DFT results

1. amorphous InGaZnO4 (cooled at 270 K/ps), Zn atom (bonded to 3 O and 1 H; to 4 O without the defect; 1.76 Å from the defect) at an O vacancy holding one H (charge -1; as H on metal; the missing O was bonded to 1 In, 1 Ga and 2 Zn; nearest metals Zn at 1.8 Å, In at 2.0 Å, Ga at 2.2 Å, Zn at 2.3 Å and In at 3.4 Å): LAK on r2SCAN geometries (remark: such values missed their lab check; a learned potential made the glass; it may ionize in a larger cell; metals trap two of the electrons, and in HSE06 such forms are almost never as stable as charge +1; includes a lasting rearrangement of the glass) quadrupole coupling C_Q of ⁶⁷Zn 18.8 MHz